{"compound": "monoclinic zirconium oxide", "system": "H_i, net magnetization 1 μB (q = 0), 0 μB (q = -1), metastable geometry for q = -1", "method": "hybrid DFT (HSE06)", "remark": "one charge is never the lowest (negative U); a lower electronic state was found; such barriers missed their lab check, and real ones can be far lower", "classical electron trapping barrier from configuration-coordinate potential energy curves, defect charge 0 before capture [eV]": 0.11, "Eb (Marcus), electron capture, q = 0 [eV]": 0.12}
{"compound": "oxidation of SiH2(OH)-Si(GeH3)3 (a cluster analogue of SiGe) at its Si-Si linkage by H2O2 in aqueous media", "system": "stepwise oxidation mechanism, 3 additional explicit waters, etchant concentration 1 mol/L", "method": "ωB97M-V/SMD//B3LYP-D4", "remark": "this method missed its lab check; in ωB97M-V/SMD it lies below a neighboring minimum, so is no barrier from that side", "ΔG‡(TS1) relative to separated reactants (Si–O formation + 2 H transfers, 25 °C) [kJ/mol]": 76.9, "free energy at 25 °C of the second activated complex (2 hydrogen transfers) relative to the sum of the individual reactant free energies [kJ/mol]": 77.3}